Simulation summary

## BSe2 (space group P21/c)
r2SCAN+rVV10 results
boron 2p occupation number per atom: 2.3
selenium 4p occupation number per atom: 4.1
barycentre of the filled part of the Se 4p band referenced to the valence band edge Ev: -3.09 eV

## VCr2ZnO6 (space group P1, #1)
r2SCAN+U results
zinc 3d occupation number per atom: 9.9
barycentre of the filled part of the Zn 3d band referenced to the valence band edge Ev: -5.67 eV
chromium 3d occupation number per atom: 4.1
barycentre of the filled part of the Cr 3d band referenced to the valence band edge Ev: -2.89 eV
vanadium 3d occupation number per atom: 2.9
barycentre of the filled part of the V 3d band referenced to the valence band edge Ev: -3.66 eV

## C6H6CeNO8S (space group P-1)
r2SCAN+rVV10 results
nitrogen 2p occupation number per atom: 2.1
barycentre of the filled part of the N 2p band referenced to the valence band edge Ev: -8.77 eV
hydrogen 1s occupation number per atom: 0.5
barycentre of the filled part of the H 1s band referenced to the valence band edge Ev: -8.56 eV
cerium 5d occupation number per atom: 1.1
barycentre of the filled part of the Ce 5d band referenced to the valence band edge Ev: -6.75 eV

## ZnPtPdLa (space group R3m, #160)
r²SCAN results
platinum 5d occupation number per atom: 9.1
centroid of the occupied Pt 5d PDOS (EF = 0): -3.19 eV
zinc 3d occupation number per atom: 10
centroid of the occupied Zn 3d PDOS (EF = 0): -7.28 eV

## Rh4MnSr2As3 (space group P-4m2, #115)
r²SCAN results
manganese 3d occupation number per atom: 5.6
centroid of the occupied Mn 3d PDOS (EF = 0): -2.96 eV
rhodium 4d occupation number per atom: 8.5
centroid of the occupied Rh 4d PDOS (EF = 0): -2.72 eV
arsenic 4s occupation number per atom: 1.6
centroid of the occupied As 4s PDOS (EF = 0): -11.86 eV

## CrCu2Tl2Se4 (space group C2/m, #12)
r²SCAN results
thallium 6s occupation number per atom: 1.9
centroid of the occupied Tl 6s PDOS (EF = 0): -4.98 eV
thallium 6p occupation number per atom: 1.0
copper 3d occupation number per atom: 9.7
centroid of the occupied Cu 3d PDOS (EF = 0): -2.41 eV
chromium 3d occupation number per atom: 4.7

## Bi2Ca4N (space group I4/mmm, #139)
r2SCAN+rVV10 results
bismuth 6s occupation number per atom: 1.8
centroid of the occupied Bi 6s PDOS (EF = 0): -9.69 eV
bismuth 6p occupation number per atom: 4.7
centroid of the occupied Bi 6p PDOS (EF = 0): -1.01 eV
nitrogen 2p occupation number per atom: 4.8
centroid of the occupied N 2p PDOS (EF = 0): -1.25 eV

## Zr6Zn5In (space group Immm)
r²SCAN results
indium 5p occupation number per atom: 2.8
centroid of the occupied In 5p PDOS (EF = 0): -2.70 eV